Computed values

Task: estimate the HSE06 result for near-interfacial V_O defect containing 2 added H atoms, a-La<sub>2</sub>O<sub>3</sub> on a-SiO<sub>2</sub> (within non-crystalline La<sub>2</sub>O<sub>3</sub>, 0.5 Å from interface no. 1) (remark: one site in one model; its depth differs with its charge; not checked against measurements).
Answer: binding energy (positive if bound) relative to 2 separate atoms of interstitial H 3.5 Å into the amorphous SiO2 (Fermi level at the CBM of amorphous La2O3) -0.43 eV